Calculated properties

With DFT-r2SCAN, we obtain for VCu3Ru5 (Imm2, orthorhombic) an average distance from Cu to its 12 nearest neighbors of 2.635 angstrom.

Calculations on IrNiCu2Ag3 (Cm, monoclinic) with DFT-r2SCAN yield an average distance from Cu to its 12 nearest neighbors of 2.698 angstrom and an average distance from Ag to its 12 nearest neighbors of 2.754 angstrom.

With DFT-PBEsol, we obtain for Rh3Cu4Ni (Cmmm, orthorhombic) an average distance from Cu to its 12 nearest neighbors of 2.585 angstrom.

Calculations on FeCu3PtPd4 (Fmm2) with DFT-r2SCAN yield an average distance from Cu to its 12 nearest neighbors of 2.667 angstrom.

With DFT-r2SCAN, we obtain for Nb4W2Co8CuAg (Fmmm, orthorhombic) an average distance from Cu to its 12 nearest neighbors of 2.695 angstrom.

With DFT-PBEsol, we obtain for Co2Ni2CuRu2 (Pm, monoclinic) an average distance from Cu to its 12 nearest neighbors of 2.563 angstrom and an average distance from Ru to its 12 nearest neighbors of 2.554 angstrom.